| Crystal | Space group | Theory | Average electron effective mass [m_e] |
|---|---|---|---|
| MgMn3O(PO4)3 | P21/m | r2SCAN+U | 1.30 |
| C6H4N4S | Pbcn | r2SCAN+rVV10 | 2.90 |
| Mn7F16 | R-3 | r2SCAN+U | 24.00 |
| Rb2MgCdAs2 | P-4m2 | r2SCAN+rVV10 | 0.14 |
| C9H7FN2O | P212121 | r2SCAN+rVV10 | 11.00 |
| FrBiMnCl6 | P312 | r2SCAN+U+rVV10 | 1.50 |
| CuAsO2 | C2 | r²SCAN | 1.80 |
| Cs3H2I | P-3m1 | r2SCAN+rVV10 | 0.53 |
| RbPuGe2Cl8 | P-1 | r2SCAN+rVV10 | 27.00 |
| cubic perovskite ThTaN3 | - | r²SCAN | 0.22 |
| InPu2Cl6 | P-31m | r2SCAN+rVV10 | 29.00 |
| Mg(VO)2(PO4)2 | C2/m | r2SCAN+U | 24.00 |
| vanadium(IV) carbonate | I-42d | r2SCAN+U | 1.30 |
| PbRuTeO6 | P312 | r²SCAN | 25.00 |
| Na3MnF7 | Cm | r2SCAN+U | 8.30 |
| AgZn3(CO3)4 | C2 | r²SCAN | 6.70 |
| Cr4OF11 | P-1 | r2SCAN+U | 25.00 |
| C13H16O4S | P21 | r2SCAN+rVV10 | 6.30 |
| NiPS4 | P-1 | r2SCAN+rVV10 | 5.60 |
| NaUBr6 | C2/c | r2SCAN+rVV10 | 38.00 |
| C12H13NO5 | P-1 | r2SCAN+rVV10 | 5.10 |
| AlH2P3O10·2H2O | P2/c | r2SCAN+rVV10 | 0.52 |
| CaBi2O4 | C2/m | r2SCAN+rVV10 | 0.51 |
| NaPdPaTe3 | Cmcm | r2SCAN+rVV10 | 17.00 |
| Tl5PS4Br2 | Amm2 | r2SCAN+rVV10 | 0.45 |
| C13H14BN3O | P1 | r2SCAN+rVV10 | 3.20 |
| Rb2SeBr2Cl4 | I4/mmm | r2SCAN+rVV10 | 0.48 |
| Rb2Tm2ZrS6 | C2/m | r2SCAN+rVV10 | 0.78 |
| GeIrTe | P21 | r²SCAN | 1.60 |
| COS | R3m | r2SCAN+rVV10 | 2.50 |
| Ag2CdGeO4 | I-4 | HSE06 + spin-orbit coupling | 0.28 |
| Na3TiCl7 | Cm | r2SCAN+rVV10 | 7.90 |